Calculated properties

Crystal  Case  Method  Remark  Result
Si(100)-(2×1):Cl with one Cl per dimer Si atom  one impact of a neutral 25 eV Xe atom, θ$_{i}$ = 0°, b = 1.91 Å from Si at −1.2 Å and 0.14 Å from Si at −2.5 Å relative to the top, T$_{slab}$ = 0 K, depth positive below the host's top atom and negative above  r2SCAN molecular dynamics  one trajectory, not a mean  distance from the projectile to the nearest atom at 1.3 fs 4.06 Å; distance from the projectile to the nearest atom at 11.6 fs 3.60 Å; distance from the projectile to the nearest atom at 22.3 fs 3.19 Å; distance from the projectile to the nearest atom at 33.2 fs 2.89 Å; distance from the projectile to the nearest atom at 44.5 fs 2.76 Å; distance from the projectile to the nearest atom at 56.1 fs 2.87 Å
bare Mo(110)  one impact of a neutral 50 eV Ar atom, incident at 55° from the normal, on a line that passes 1.26 Å from Mo at the top and 1.00 Å from Mo at the top, slab at 0 K, depths below the host's highest atom, negative above it  r2SCAN molecular dynamics  one trajectory, not a mean  distance from the projectile to the nearest atom at 0.8 fs 4.22 Å; distance from the projectile to the nearest atom at 5 fs 3.74 Å; distance from the projectile to the nearest atom at 9.2 fs 3.31 Å; distance from the projectile to the nearest atom at 13.4 fs 2.96 Å; distance from the projectile to the nearest atom at 17.6 fs 2.73 Å; distance from the projectile to the nearest atom at 21.8 fs 2.64 Å